Calculations on CoNiP in P-62m (on the lattice of RhNiP) with r²SCAN yield a density of electronic states g(E) within roughly 0.2 eV on either side of the Fermi level of 0.798 states/eV per atom, a spin polarisation in the vicinity of the Fermi level of -36.28 % and a maximum local spin moment of 1.344 μ_B.
With HSE06, we obtain for YCo in Cmcm, No. 63 (with the lattice vectors of YGe) a computed energy band gap of 0.00 eV.